Calculations on beta-PdH with r2SCAN+rVV10 yield a modulus of elasticity in shear of 42 GPa and a Young's modulus of 117 GPa.

Calculations on the (041) facet of Co5AlSi2 [Pbam] with r²SCAN yield a WF of 4.76 eV.

With r²SCAN, we obtain for the (11-20) facet of Nb2Fe [P-3m1] an E_surf of 2.31 J m-2.

With r²SCAN, we obtain for Cs2CaTe2 [Ibam] a volume of 50.7 Å3/atom.

With r2SCAN+rVV10, we obtain for Ge2TeS6 [C2] a volumetric mass density of 3.33 g/cm^3, a decomposition energy (negative if stable) of 38 meV/atom and an E_coh of 3.46 eV per atom.

Calculations on α-Mg2P2O7 [P2_1/c] with HSE yield a calculated VBM–CBM gap of 7.28 eV.

Calculations on NiFe2Cl6 [P-3m1] with r2SCAN+U+rVV10 (remark: the magnetic order is undecided) yield a max. atomic moment of 3.60 Bohr magnetons, a volume magnetization μ0M of 0.00 T and an energy by which FM order is favored over the best competing order of -1 meV per magnetic atom.

With r²SCAN, we obtain for Zr2W3B3 [P21/m] a heat of formation of -0.56 eV per atom.

With HSE, we obtain for Ba2Ru2O7 [Ima2] a calculated VBM–CBM gap of 1.35 eV.

Calculations on delta-Ni2Si with r²SCAN yield a volumetric mass density of 7.56 g/cm^3, a decomposition energy (negative if stable) of -44 meV/atom, an E_coh of 5.19 eV per atom and an electronic DOS g(EF) of 0.47 per eV per atom. In experiments on it, the density is 7.21 g/cm³ (290 K).

With r²SCAN, we obtain for Cu2IrO4 [P-1] a max. atomic moment of 0.55 Bohr magnetons, a volume magnetization μ0M of 0.14 T, an abs(P(EF)) of 75 % and an energy by which FM order is favored over the best competing order of -28 meV per magnetic atom.

Calculations on Pb5O4 [Pbcm] with r2SCAN+rVV10 yield a volumetric mass density of 9.87 g/cm^3, a decomposition energy (negative if stable) of 18 meV/atom, an E_coh of 4.10 eV per atom and an electronic DOS g(EF) of 0.07 per eV per atom.

Calculations on MnFe4C3 [Cmcm] with r²SCAN yield a max. atomic moment of 2.31 Bohr magnetons, a volume magnetization μ0M of 0.00 T, an abs(P(EF)) of 0.00 % and an energy by which FM order is favored over the best competing order of -5 meV per magnetic atom.

With r2SCAN+rVV10, we obtain for Mo5O14Cl2 [P21] a volume of 14.8 Å3/atom.

Calculations on ZrSnF6 [Cmce] (treated as non-magnetic) with r2SCAN+rVV10 yield a volumetric mass density of 4.87 g/cm^3 and an E_coh of 5.25 eV per atom. In the lab, ZrSnF6 (phase not stated) shows a density of 4.21 g/cm³ (298 K).

With PBEsol+DMFT at 600 K with J = 0.41 eV and a fixed double counting, paramagnetic, we obtain for NbFe2 [Fd-3m] (j: 0.41, double counting: fixed, bands: pbesol, kelvin: 600) a PM-state E_gap (DMFT) of 0.0 eV, a mass renormalisation factor within DMFT of 1.46, a Sommerfeld coefficient γ per formula unit from DMFT of 19.5 mJ/(mol K²), a largest screened local moment along one axis from paramagnetic DMFT of 0.35 Bohr magnetons and a largest single-axis instantaneous local moment from dynamical mean-field theory of 1.73 Bohr magnetons.

Calculations on ZnAlGeN3 [P2_1] with r²SCAN yield a calculated direct band gap of 2.81 eV.

With r2SCAN+rVV10, we obtain for B2O3 [P1] a heat of formation of -2.51 eV per atom. In the lab, B2O3 (hexagonal, P3121) shows a formation enthalpy of -1272.8 kJ/mol (298 K).

Calculations on the (11-21) surface of GaSn2Sb [P3m1] with r2SCAN+rVV10 yield an E_surf of 0.70 J m-2.

With HSE06 with spin-orbit coupling, we obtain for PdSiS3 [Cmmm] a calculated VBM–CBM gap of 2.18 eV.

Calculations on Au4ZrO4 [R-3m] with r²SCAN yield a volume of 14.4 Å3/atom.

Calculations on Zn8Fe2O11 [P2] with r2SCAN+U yield a bulk modulus B of 140 GPa.

With r²SCAN, we obtain for AgGaSiO5 [P2] a calculated direct band gap of 1.28 eV.

Calculations on K3V2O6 [I4/mmm] with r2SCAN+U yield a volumetric mass density of 3.37 g/cm^3.